Computed values

crystal; symmetry; system; theory; remark; result
Ti2ZrHfN4; I4/mmm; Pb_Hf center, 1 out of 4; r2SCAN meta-GGA; -; DOS within ~0.4 eV of E_F 0.381 states/eV per atom
MoTiSe2Te2; P-6m2; As_Se center, -0.8% biaxial strain in the (0001) plane (indexed on the ordered cell), 1 in 8; PBE+D3(BJ); -; "lattice parameter a 3.381 angstrom; unit-cell parameter c 13.24 angstrom; mean dopant-site bond length (CN = 3) 2.560 angstrom; ΔV_atom/V_atom -0.865 %"
Zr2GeSiO8; Cmm2; neutral V_O center (site 3 of 4), supercell size: 24 atoms; HSE06@PBE; -; "calculated largest gap near E_F 3.747 eV; calculated energy of the lowest unoccupied state relative to the highest occupied state 3.747 eV"
SnSiGe4C6; Cm; -; GFN1-xTB (tight binding); -; calculated energy gap 2.3 eV
ZnBaAsF(100); P4/nmm; film thickness 8.4 Å; HSE06@PBE; -; E_vac − E_CBM 2.3 eV
Zn3MgO4; P3m1; Cu_Mg center, 1 out of 4; WC; -; "total spin moment m_s of the cell 1 Bohr magnetons; largest on-site spin moment 0.593 Bohr magnetons"
rhombohedral Al4C3(11-20); -; film thickness 5.0 Å; DFT-LDA; -; E_vac − E_CBM 4.6 eV
antifluorite Li2Se; -; As_Se center, 1 out of 16; BLYP; -; "total spin moment m_s of the cell 1 Bohr magnetons; largest on-site spin moment 0.475 Bohr magnetons"
VMoS2Se2; P-6m2; Cl_S center, doped with 12.5% chlorine; PBE+D3(BJ); doubtful; DOS within ~0.4 eV of E_F 0.400 states/eV per atom
Ga3Mg; P63/mmc; neutral Mg_Ga center, 24-site supercell, μ_Mg at the Mg-rich limit; r2SCAN meta-GGA; doubtful; energy of formation -0.4 eV
SrCaF4; R-3m; neutral V_Ca center, relative to the pure elements, supercell of 24 atoms; DFT (PBEsol); -; energy of formation 13.9 eV
A15 SnNb3; Pm-3n; neutral V_Nb center, supercell size: 32 atoms; r2SCAN meta-GGA; -; DOS within ~0.4 eV of E_F 0.993 states/eV per atom
Nb3TaAs4P4; Cm; -; PET-MAD-S 1.6 (machine-learned potential); -; bulk modulus 124 GPa
MoTiS2Te2; P3m1; Sn_Ti center, 1 out of 4; DFT-LDA; doubtful: it includes the strain energy of another functional's geometry; substitution energy 3.6 eV
VOClBr; Imm2; two-dimensional structure, 3 ML; vdW-DF-C09; -; magnetic moment per atom 0.2 μ_B/atom
BiSb3Se3Te3; Cm; two-dimensional structure, 2 ML; PBE+D3; doubtful; E_vac − E_CBM 5.2 eV